alpha-Al2O3 [R-3c], N on O's site next to N on O's site, charge +1, spin 1/2, about C1 symmetry, nucleus: Al with 4 O at 1.76 to 2.22 Å and 2 N at 1.86 to 2.05 Å, 2.05 Å from the atom with the most spin by PBEsol on HSE06 geometries (remark: the sign means little, as η is near 1) => ²⁷Al CQ 8.11 MHz